CoSi [C2/m, No. 12], using the PtSi cell parameters by SCAN -> DOS within ~0.2 eV of EF 0.724 states/eV per atom, average electron speed at the Fermi level 3.759 10⁵ m/s